Computed values

| crystal | space group | system | theory | remark | result |
|---|---|---|---|---|---|
| tetragonal V$_4$Al$_3$ | No. 139 | (1 0 0) facet, 6.2 Å thick | DFT-r2SCAN | - | density of states N(E) averaged over approximately E$_F$ ± 0.2 eV 0.751 states/eV per atom |
| Z phase (NbCrN) | - | neutral vacant Nb site (Va$_{Nb}$), periodic cell with 24 atoms | OFR2 | - | density of states N(E) averaged over approximately E$_F$ ± 0.4 eV 0.444 states/eV per atom |
| orthorhombic NaLaHf$_2$O$_6$ | No. 44 | neutral La-on-Hf antisite (La$_{Hf}$), 30-atom cell, chemical potentials of the pure elements | DFT-PBEsol | - | E$_f$ 4.52 eV |
| monoclinic As$_2$Se$_3$ | - | Sb on the Se site (Sb$_{Se}$) (site 2 of 3), 1 of 24 replaced | r2SCAN+D3(BJ) | - | total spin moment per cell 1 Bohr magnetons; maximum atom-resolved spin moment 0.339 Bohr magnetons |
| Cs$_2$TcBr$_6$ | - | (110) thin film, roughly 11 angstroms thick, using the ordered phase's crystallographic axes, outermost bromine atoms replaced by chlorine | DFT-PBEsol | - | work function 5.28 eV |
| Sn2SeSO10 | C2 | - | WC | - | formation energy from the elements -0.95 eV per atom |
| Co$_2$AlGe$_2$ | - | (0001) thin film, roughly 9 angstroms thick, using the ordered phase's crystallographic axes | DFT-PBEsol | - | work function 4.70 eV |
| orthorhombic Zr$_3$Co$_3$Zn$_2$Hg | No. 38 | - | DFT-PBEsol | - | average distance between Hg and its 12 nearest neighbours 2.916 Å |
| hexagonal ZrZn$_3$ | No. 194 | neutral vacant Zn site (Va$_{Zn}$), periodic cell with 24 atoms | DFT (LDA) | - | density of states N(E) averaged over approximately E$_F$ ± 0.4 eV 0.453 states/eV per atom |
| tetragonal Cu$_8$Si | No. 139 | (1 0 0) facet, 7.5 Å thick | DFT-r2SCAN | - | work function 4.45 eV |
| tetragonal WCo$_2$Ni | No. 119 | (1 0 0) facet, 3.5 Å thick | HSE12s | doubtful: it includes the strain energy of another functional's geometry | surface energy σ 2.06 J/m² |
| trigonal Hf$_4$S$_3$Se$_4$Te | No. 156 | Zr on the Hf site (Zr$_{Hf}$) (site 2 of 4), 1 of 12 replaced | optB88-vdW | doubtful: it includes the strain energy of another functional's geometry | substitution energy E$_{sub}$ 0.01 eV |
| CsKIn2Pb2 | P4mm | Sr substituting for K, 1 in 4 | DFT-r2SCAN | - | a 5.025 Å; unit-cell edge length c 9.207 Å; average bond length at the dopant site (8 nearest neighbors) 3.482 Å; relative change in volume per atom 0.573 % |
| LiTbSe2 | R-3m | - | DFT-HSE06 | - | total magnetic moment per atom 1.50 μB/atom |
| trigonal Hf$_4$Ti$_2$CN$_5$ | No. 156 | - | DFT-r2SCAN | - | a 3.162 Å; unit-cell edge length c 15.36 Å |
| rhombohedral Sr$_2$MgRhO$_6$ | No. 148 | - | PBEsol+SOC | not the ground state | density of states N(E) averaged over approximately E$_F$ ± 0.4 eV 0.506 states/eV per atom; maximum atom-resolved spin moment 0.965 Bohr magnetons; maximum absolute site-resolved orbital moment m$_{orb}$ 0.008 Bohr magnetons |
| hexagonal WAl$_5$ | No. 182 | Co on the W site (Co$_{W}$), 12.5% Co doping | DFT (LDA) | - | density of states N(E) averaged over approximately E$_F$ ± 0.4 eV 0.239 states/eV per atom |
| orthorhombic La$_5$NiTe$_2$ | No. 55 | (0 1 0) facet, 6.3 Å thick | DFT-HSE06 | - | density of states N(E) averaged over approximately E$_F$ ± 0.2 eV 0.947 states/eV per atom |
| orthorhombic MgCrGaS$_4$ | No. 74 | As on the S site (As$_{S}$) (next to 1 Cr, 2 Ga and 1 Mg), 1 of 16 replaced | DFT-PBEsol | - | maximum atom-resolved spin moment 2.704 Bohr magnetons |
| monoclinic TaW$_3$S$_5$Te$_3$ | No. 6 | neutral Ta-on-Te antisite (Ta$_{Te}$) (site 2 of 3), 24-atom cell, chemical potentials of the pure elements | r2SCAN+rVV10 | - | E$_f$ 2.89 eV |
| tetragonal MgZr$_2$Sn | No. 139 | (1 0 0) facet, 4.3 Å thick | WC | doubtful: it includes the strain energy of another functional's geometry | surface energy σ 1.51 J/m² |
| Sb2Se2Te | R-3m | P substituting for Sb, 1 in 14 | r2SCAN+rVV10 | - | substitution energy E$_{sub}$ 0.72 eV |
| tetragonal Hf$_2$TiPt$_9$ | No. 123 | neutral interstitial N (N$_{i}$), periodic cell with 24 atoms | DFT-r2SCAN | - | largest atomic shift in the host crystal 0.211 Å |
| Hf3Zr4N7 | R3 | C substituting for N (site 2 of 3), 1 in 14 | OFR2 | doubtful: it includes the strain energy of another functional's geometry | substitution energy E$_{sub}$ 1.49 eV |
| trigonal Mg$_2$SiO$_4$ | No. 164 | Bi on the Si site (Bi$_{Si}$), 1 of 6 replaced | optB86b-vdW | doubtful: it includes the strain energy of another functional's geometry | substitution energy E$_{sub}$ 7.57 eV |
| Y4Ag4SeS3Te4 | Pm | - | DFT-HSE06 | - | density ρ 5.852 g/cm^3; ⟨d$_{NN}$⟩ 2.786 Å; a 7.890 Å; lattice constant b 4.544 Å; unit-cell edge length c 11.95 Å; interaxial angle β in the conventional cell 102.8 degrees |
| monoclinic Ga$_5$P$_2$As$_2$Sb | No. 5 | Si on the Ga site (Si$_{Ga}$) (next to 2 As and 2 P), 1 of 15 replaced | DFT-PBEsol | - | substitution energy E$_{sub}$ 1.38 eV |
| cubic YB$_6$ | No. 221 | Bi on the Y site (Bi$_{Y}$), 1 of 8 replaced | SevenNet-l3i5 (machine-learned potential) | - | substitution energy E$_{sub}$ 5.15 eV |
| monoclinic RbMn$_3$Cr$_2$S$_8$ | No. 12 | - | DFT-PBEsol | - | mean atomic volume 16.8 Å^3/atom |
| orthorhombic CaCu$_2$SiSe$_4$ | No. 23 | - | SOGGA | - | mean atomic volume 20.7 Å^3/atom |
| orthorhombic La$_2$ScIr$_4$Sb$_3$ | No. 21 | Cu on the Ir site (Cu$_{Ir}$) (site 1 of 3), 1 of 12 replaced | DFT-PBEsol | - | substitution energy E$_{sub}$ 0.22 eV |
| tetragonal MgScRhPt | No. 111 | - | DFT-PBEsol | - | density of states N(E) averaged over approximately E$_F$ ± 0.4 eV 0.357 states/eV per atom |